Calculated properties

## Cs2OsF6 (P-3m1)
HSE06 results
calculated band gap: 2.33 eV

## Ba2ThCd2Sb4 (#12)
r2SCAN+rVV10 results
field gradient Vzz (Ba): 0.44 ×10²¹ V/m²
field gradient's asymmetry (Ba): 0.75
quadrupole coupling size (Ba): 2.53 MHz
highest NQR line (Ba): 1.38 MHz
field gradient Vzz (Th): 13.5 ×10²¹ V/m²
field gradient's asymmetry (Th): 0.21

## Rb2CdSbH (P21/m)
HSE06 results
calculated band gap: 2.07 eV

## Pd6Ag2Sn (#12)
r²SCAN results
resistivity times mean free path along worst axis: 16.3 ×10⁻¹⁶ Ω m²